Calculated properties

Calculations on the gas-phase abstraction W((CH3)3CN)2(N(CH3)2)2 + CH3 → W(CH3C(CH2)(CH3)N)((CH3)3CN)(N(CH3)2)2 + CH4 with transition-state theory with Eckart tunneling on ωB97M-V//ωB97X-D3(BJ) (remark: not checked against measurements) yield a log10 of the ratio of reaction rate to collision rate at 100 °C in the high-pressure limit of -10.2, a log10 of the ratio of reaction rate to collision rate at 200 °C in the high-pressure limit of -9.1, a log10 of the ratio of reaction rate to collision rate at 300 °C in the high-pressure limit of -8.4 and a log10 of the ratio of reaction rate to collision rate at 400 °C in the high-pressure limit of -7.8.

With LAK on r2SCAN geometries, we obtain for AlSb (F-43m) with C on 3.12% of the Sb sites (5.4×10²⁰ cm⁻³) (periodic array of neutral dopants, at the undoped r2SCAN+rVV10 lattice, no spin-orbit coupling) (remark: the same calculation in HSE06 missed its lab check) a hole optical effective mass of 0.431 mₑ and a plasma energy E$_{p}$ without background dielectric screening of 1.31 eV.

Calculations on Sn–O bond cleavage in Sn(OH)F$_{2}$-OSn(OH)$_{3}$ (a cluster model of SnO$_{2}$) by H$_{3}$PO$_{4}$ in aqueous solution (microsolvated by 3 extra waters, 1 mol/L etchant, metal binds the entering ligand first) with LC-ωPBE-D3(BJ)/SMD//B3LYP-D4 (remark: this method missed its lab check; the change with temperature is unreliable; rough, as its top isn't a saddle; the metal has fewer neighbors than in many solids, so may react far more easily than its film; the metal may hold too few waters; ωB97M-V's barriers on metals are below measured ones; forms with a further bridge, which can be much lower, were left out) yield a per-bond log10 TST rate (rate in s⁻¹) for 1 M etchant at T = 80 °C of 5.2 and a per-bond log10 TST rate (rate in s⁻¹) for 1 M etchant at T = 160 °C of 6.6.

With HSE06, we obtain for the (V$_\text{In}$–Mo$_\text{In}$) defect complex in bixbyite indium oxide (at In sites with 6 O neighbors (average 2.18 Å) and 6 O neighbors (average 2.19 Å), spin moment 1 μB in the +1 charge state and 0 μB in the 0 charge state) (remark: one charge is never the lowest (negative U); such values missed their lab check) a lattice relaxation energy in charge state +1, starting from the relaxed structure of charge state 0 of 0.94 eV, a Huang–Rhys factor for lattice relaxation after the charge-state change 0 → +1, evaluated in charge state +1 of 29, an effective phonon energy at charge +1, +1/0 configuration coordinate of 27 meV, a lattice relaxation energy in charge state 0, starting from the relaxed structure of charge state +1 of 1.15 eV, a Huang–Rhys factor for lattice relaxation after the charge-state change +1 → 0, evaluated in charge state 0 of 32 and an effective phonon energy at charge 0, +1/0 configuration coordinate of 32 meV.